First-principles data

| Compound | Symmetry | Case | Functional | Remark | Result | measured |
|---|---|---|---|---|---|---|
| tetragonal NbMo3 | P4/mmm | - | LDA | - | near-Fermi-level density of states (DOS, window half-width ≈ 0.2 eV) 0.503 states/eV per atom; mean carrier speed at the Fermi energy 7.275 10⁵ m/s | - |
| breithauptite (nickel monoantimonide) | P6_3/mmc | 20 GPa | GGA-PBE | - | near-Fermi-level density of states (DOS, window half-width ≈ 0.2 eV) 0.384 states/eV per atom; mean carrier speed at the Fermi energy 7.331 10⁵ m/s | - |
| cubic metallic silver | Fm-3m | - | AM05 | doubtful | near-Fermi-level density of states (DOS, window half-width ≈ 0.2 eV) 0.263 states/eV per atom | - |
| tetragonal Ta2WRu | P4/mmm | - | GGA-PBE | - | near-Fermi-level density of states (DOS, window half-width ≈ 0.2 eV) 0.457 states/eV per atom | - |
| trigonal AlWCO | P3m1 | constrained to the AlWCN lattice | r²SCAN | - | near-Fermi-level density of states (DOS, window half-width ≈ 0.2 eV) 0.521 states/eV per atom; mean carrier speed at the Fermi energy 2.583 10⁵ m/s; unscreened plasma energy averaged over polarisation directions 3.027 eV; ωp (basal plane) 3.399 eV; c-axis Drude plasma frequency 2.092 eV; ρ × λ (directional average) 14.27 10⁻¹⁶ Ω m² | - |
| Ag2AuGe | F-43m | on the lattice of Li2AuGe | GGA-PBEsol | - | near-Fermi-level density of states (DOS, window half-width ≈ 0.2 eV) 0.233 states/eV per atom; mean carrier speed at the Fermi energy 9.036 10⁵ m/s | - |
| beta-brass (CuZn) | Pm-3m | +1% biaxial strain in the (111) plane | LDA | - | near-Fermi-level density of states (DOS, window half-width ≈ 0.2 eV) 0.244 states/eV per atom; mean carrier speed at the Fermi energy 12.99 10⁵ m/s | - |
| hexagonal LaIr3B2 | P6/mmm | - | GGA-PBE | - | near-Fermi-level density of states (DOS, window half-width ≈ 0.2 eV) 0.376 states/eV per atom | - |
| tetragonal PtAl4 | I4/mmm | - | PBE+rVV10L | - | near-Fermi-level density of states (DOS, window half-width ≈ 0.2 eV) 0.389 states/eV per atom | - |
| α-zirconium | - | - | r²SCAN | - | near-Fermi-level density of states (DOS, window half-width ≈ 0.2 eV) 0.840 states/eV per atom; unscreened plasma energy averaged over polarisation directions 4.043 eV; ωp (basal plane) 3.908 eV; c-axis Drude plasma frequency 4.302 eV; ρ × λ (directional average) 14.63 10⁻¹⁶ Ω m²; in-plane ρ0 × λ (⊥ c) 16.73 10⁻¹⁶ Ω m² | - |
| B2 IrAl | - | - | GGA-PBE | doubtful | near-Fermi-level density of states (DOS, window half-width ≈ 0.2 eV) 0.233 states/eV per atom; mean carrier speed at the Fermi energy 3.954 10⁵ m/s | - |
| perovskite-type YRh3B | Pm-3m | - | LDA | - | near-Fermi-level density of states (DOS, window half-width ≈ 0.2 eV) 0.671 states/eV per atom | - |
| B2 nickel monoaluminide | - | - | GGA-PBE | - | near-Fermi-level density of states (DOS, window half-width ≈ 0.2 eV) 0.420 states/eV per atom; mean carrier speed at the Fermi energy 6.996 10⁵ m/s | - |
| fcc gold | - | - | GGA-PBEsol | - | near-Fermi-level density of states (DOS, window half-width ≈ 0.2 eV) 0.285 states/eV per atom; mean carrier speed at the Fermi energy 13.34 10⁵ m/s; polycrystalline shear modulus in the Voigt-Reuss-Hill approximation 23.66 GPa; VRH-averaged elastic modulus E 67.92 GPa; stiffness matrix element C11 192.6 GPa; stiffness matrix element C12 166.1 GPa | shear modulus 27 GPa (fcc), Young's modulus 81 GPa (fcc, 293 K), C11 186 GPa (fcc), C12 157 GPa (fcc) |
| MoW2 | P-3m1 | on the lattice of TiW2 | LDA+SOC | - | near-Fermi-level density of states (DOS, window half-width ≈ 0.2 eV) 0.508 states/eV per atom; mean carrier speed at the Fermi energy 7.565 10⁵ m/s | - |
| YGa2 | P6/mmm | - | GGA-PBE | - | near-Fermi-level density of states (DOS, window half-width ≈ 0.2 eV) 0.429 states/eV per atom; mean carrier speed at the Fermi energy 6.286 10⁵ m/s | - |
| NaAg2 | Fd-3m | - | LDA | - | near-Fermi-level density of states (DOS, window half-width ≈ 0.2 eV) 0.262 states/eV per atom | - |
| L12 ScAl3 | Pm-3m | - | r²SCAN | - | near-Fermi-level density of states (DOS, window half-width ≈ 0.2 eV) 0.301 states/eV per atom; mean carrier speed at the Fermi energy 7.839 10⁵ m/s; unscreened plasma energy averaged over polarisation directions 5.931 eV; ρ × λ (directional average) 13.16 10⁻¹⁶ Ω m² | - |
| rock-salt ScSb | Fm-3m | - | r²SCAN | - | near-Fermi-level density of states (DOS, window half-width ≈ 0.2 eV) 0.145 states/eV per atom; polycrystalline shear modulus in the Voigt-Reuss-Hill approximation 41.33 GPa; VRH-averaged elastic modulus E 103.8 GPa; stiffness matrix element C11 160.7 GPa; stiffness matrix element C12 25.61 GPa; stiffness matrix element C44 29.41 GPa | - |
| tetragonal zirconium monosulfide | P4/nmm | +4.5% shear, axes [100] and [001] | AM05 | - | near-Fermi-level density of states (DOS, window half-width ≈ 0.2 eV) 0.652 states/eV per atom; strain energy 3.683 meV/atom; shear stress τ 1.632 GPa | - |
| tetragonal LuNi2Ga2 | I4/mmm | constrained to the LuNi2Si2 lattice | GGA-PBEsol | - | near-Fermi-level density of states (DOS, window half-width ≈ 0.2 eV) 0.708 states/eV per atom | - |
| trigonal Pt2Ga3 | P-3m1 | - | LDA | - | near-Fermi-level density of states (DOS, window half-width ≈ 0.2 eV) 0.218 states/eV per atom | - |
| rhombohedral Li3Ga2 | R-3m | +1.8% shear, axes [0001] and [11-20] | GGA-PBE | - | near-Fermi-level density of states (DOS, window half-width ≈ 0.2 eV) 0.180 states/eV per atom; unscreened plasma energy averaged over polarisation directions 5.709 eV; ρ × λ (directional average) 15.23 10⁻¹⁶ Ω m² | - |
| AlB2-type zirconium boride | - | +0.8% strain applied along the [11-20] axis | r²SCAN | - | near-Fermi-level density of states (DOS, window half-width ≈ 0.2 eV) 0.097 states/eV per atom; unscreened plasma energy averaged over polarisation directions 4.457 eV; ρ × λ (directional average) 23.55 10⁻¹⁶ Ω m²; strain energy 1.120 meV/atom; stress along the uniaxial loading direction (positive for tension) 4.290 GPa | - |
| orthorhombic strontium monosilicide | Cmcm | constrained to the CaSi lattice | LDA | - | near-Fermi-level density of states (DOS, window half-width ≈ 0.2 eV) 0.359 states/eV per atom; mean carrier speed at the Fermi energy 3.604 10⁵ m/s | - |
| orthorhombic TiGeSi | Fdd2 | - | GGA-PBEsol | - | near-Fermi-level density of states (DOS, window half-width ≈ 0.2 eV) 0.363 states/eV per atom; unscreened plasma energy averaged over polarisation directions 4.995 eV; ρ × λ (directional average) 13.07 10⁻¹⁶ Ω m² | - |
| hexagonal Mo2AsP | P-6m2 | - | GGA-PBE | - | near-Fermi-level density of states (DOS, window half-width ≈ 0.2 eV) 0.458 states/eV per atom; mean carrier speed at the Fermi energy 5.430 10⁵ m/s | - |
| rhombohedral NbTaC2 | R-3m | - | GGA-PBEsol | - | near-Fermi-level density of states (DOS, window half-width ≈ 0.2 eV) 0.342 states/eV per atom; mean carrier speed at the Fermi energy 7.483 10⁵ m/s | - |
| tetragonal TiRuPtSi2 | I-4m2 | - | GGA-PBEsol | - | near-Fermi-level density of states (DOS, window half-width ≈ 0.2 eV) 0.516 states/eV per atom; polycrystalline shear modulus in the Voigt-Reuss-Hill approximation 70.01 GPa; VRH-averaged elastic modulus E 188.1 GPa; stiffness matrix element C11 300.5 GPa; stiffness matrix element C12 160.1 GPa; stiffness matrix element C13 132.5 GPa | - |
| cubic W3Ag | Pm-3m | - | GGA-PBE | - | near-Fermi-level density of states (DOS, window half-width ≈ 0.2 eV) 0.571 states/eV per atom; mean carrier speed at the Fermi energy 6.112 10⁵ m/s | - |
| tetragonal TaHfC2 | P4/mmm | constrained to the TaNbC2 lattice | revPBE | - | near-Fermi-level density of states (DOS, window half-width ≈ 0.2 eV) 0.256 states/eV per atom; mean carrier speed at the Fermi energy 8.107 10⁵ m/s | - |
| Hg2S | Pn-3m | - | GGA-PBEsol | doubtful | near-Fermi-level density of states (DOS, window half-width ≈ 0.2 eV) 0.697 states/eV per atom | - |